Calculated properties

gaseous Al(dmae), name: (2-dimethylaminoethoxo)aluminium by ωB97M-V//ωB97X-D3(BJ) → E(cation, optimized) − E(cation, neutral geometry) -0.41 eV
diamond cubic Si (space group Fd-3m), interstitial As, charge 0, spin 1/2, about Cs symmetry, nucleus: Si with 4 Si at 2.32 to 2.36 Å, 4.72 Å from the atom with the most spin, mean of 2 alike by HSE06 → atomic spin population (Voronoi partitioning) 0.037 electrons, net s-electron spin within the atom's projector augmented-wave sphere 0.005 electrons, net p-electron spin within the atom's projector augmented-wave sphere 0.013 electrons
single adsorbed Ir atom on Ir(111) surface-alloyed with Ru to 25% of the top layer by RPBE (remark: the same calculation in r2SCAN+rVV10 missed its lab check on metal adatoms; the added element's arrangement is assumed) → adsorption energy referenced to the isolated gas-phase atom (negative if bound) -4.835 eV
the gas-phase ligand exchange WF6 + TiCl4 → WClF5 + TiCl3F by r2SCAN-D4//ωB97X-D3(BJ) (remark: not checked against measurements) → relative enthalpy ΔH of the singlet TS in step 2 of 2 at 298 K (separated reactants as zero) 56.1 kJ mol⁻¹
reduced-density amorphous InGaZnO4 (ρ = 4.75 g cm⁻³), O atom (bonded to 1 In, 1 Ga and 1 Zn; 2.81 Å from the defect) at interstitial H (charge -1; as H on metal; nearest metals Zn at 1.6 Å, Zn at 1.7 Å, Ga at 3.7 Å, In at 3.8 Å and Zn at 3.9 Å) by r2SCAN (remark: such values missed their lab check; a learned potential made the glass; usually not the lowest form at this charge; includes a lasting rearrangement of the glass) → NQCC C_Q for ¹⁷O 4.77 MHz, EFG tensor asymmetry 0.83
a-Ga-Zn-O (cation ratio Ga:Zn = 5:1), Ga atom (neighbours O at 1.84, 1.86 and 1.97 Å; nearest metal Zn at 3.02 Å; 1.81 Å from the defect) with the most spin in its sphere at an O vacancy (charge +1; the missing O was bonded to 2 Ga and 1 Zn; nearest metals Ga at 1.8 Å, Zn at 2.0 Å, Ga at 2.7 Å, Ga at 3.2 Å and Ga at 3.7 Å) by r2SCAN (remark: not checked against measurements; a learned potential made the glass; this method's Ga and In couplings were 30 to 70% too small in two measured radicals; the isotropic part lacks core polarization; this form is never the stable one in HSE06) → A_iso(⁶⁹Ga) 2603 MHz, gallium-69 principal hyperfine value of least magnitude 2535 MHz, intermediate-magnitude principal value of the ⁶⁹Ga hyperfine tensor 2538 MHz, ⁶⁹Ga hyperfine tensor eigenvalue of greatest magnitude 2737 MHz
adsorbate-free InAs(110), reaction Al(CH3)3(g) → Al(CH3)2* + CH3* (dissociative adsorption; Al(CH3)2 goes to the As atom and CH3 to the In atom) at two bonded surface atoms (bare In and bare As), 1.57 nm² surface cell by transition-state theory on HSE06-D3(BJ)//r2SCAN+rVV10 (remark: r2SCAN+rVV10 missed its lab check on barriers) → log10 of the reaction rate per free site in s⁻¹ from the gas at 1 Torr and 700 °C 4.2, log10 of the surface reaction rate constant in s⁻¹, starting from the adsorbed state, at 400 °C 9.0, log10 of the surface reaction rate constant in s⁻¹, starting from the adsorbed state, at 550 °C 9.7, log10 of the surface reaction rate constant in s⁻¹, starting from the adsorbed state, at 700 °C 10.2
TaN (space group P-6m2), free-standing 0.99 nm diameter [10-10] nanowire, 36 atoms per repeat, as Ta18N18 by r2SCAN (remark: magnetic here, unlike the bulk, perhaps spuriously) → maximum atomic magnetic moment 0.45 μB, min. on-site moment μ_min (negative if antiparallel to μ_max) -0.23 μB, net magnetic moment per 36-atom cell (sum of atomic moments) 0.05 μB
a-In-Zn-O (cation ratio In:Zn = 1:5), Zn atom (bonded to 4 O at 1.91 to 2.01 Å) (the higher in coupling of 2 such), pristine, quenched model 2 by r2SCAN (remark: such values missed their lab check; a learned potential made the glass) → C_Q(⁶⁷Zn) 15.3 MHz, EFG tensor asymmetry 0.81
B-O bond-breaking reaction in wet etching of borosilicate glass (modeled as a B(OH)2-OSi(OH)3 cluster) by aqueous HF, 3 additional explicit water molecules, 1 M etchant, associative mechanism by r2SCAN-D4/SMD//B3LYP-D4 (remark: this method missed its lab check) → largest free energy barrier at 25 °C measured from the reactants or any preceding minimum 41.0 kJ mol⁻¹, lg(k/s⁻¹) per bond from Eyring theory at 25 °C and c(etchant) = 1 mol/L 5.6
4H-carborundum, substitutional zinc on the carbon site, 4H, hexagonal carbon site, -1 charge state with 1 unpaired electron, defect density 1e20 cm⁻³, electron-phonon scattering neglected, isotropic average by PBEsol (partly with r2SCAN force constants) + T-matrix and Boltzmann transport (remark: the same calculation in r2SCAN missed its lab check on dopants that give free carriers; leaves out scattering by the defect's spin or reorientation; rough, as its electronic state depends on the k-points; sensitive to a small gap between the defect's levels) → lattice thermal conductivity at 300 K with defect scattering from the mass difference only 206 W/m·K
C interstitial at the asymmetric 64° (8 -9 1 12)/(3 2 -5 -18) grain boundary in hcp Ru, MLIP stability rank 55/106 (rank 1 most stable), solute coverage 0.8 atoms/nm² by r2SCAN → shortest carbon-ruthenium distance 1.91 Å, QTAIM (Bader) atomic charge of the C solute -0.78 e, Voronoi volume of the carbon solute atom 10.4 Å³
gas-phase reaction between InCl3 and SiH3 yielding InCl2 and SiH3Cl by abstraction by r2SCAN-D4//ωB97X-D3(BJ) → ΔH_rxn at 298 K -94.8 kJ mol⁻¹
gas-phase dissociation Ta(NEtMe)⁻ → Ta + NEtMe⁻ by ωB97M-V//ωB97X-D3(BJ) (remark: not checked against measurements; an atom's spin-orbit lowering may be too small) → energy change on dissociation at 0 K 2.97 eV
WNi4 (space group I4/m), r2SCAN structure by LAK → ballistic conductance per unit area across the (001) plane 0.756 ×10¹⁵ S/m², ballistic conductance per unit area across the (100) plane 0.524 ×10¹⁵ S/m², ballistic conductance per unit area across the (110) plane 0.524 ×10¹⁵ S/m², ballistic conductance per unit area across the (101) plane 0.697 ×10¹⁵ S/m², ballistic conductance per unit area across the (111) plane 0.670 ×10¹⁵ S/m²
RuOCl2 → RuCl2 + O (gas phase) by PBE0-D3(BJ)//ωB97X-D3(BJ) (remark: not checked against measurements; a ground state's spin is unsure) → bond dissociation energy at 0 K 4.05 eV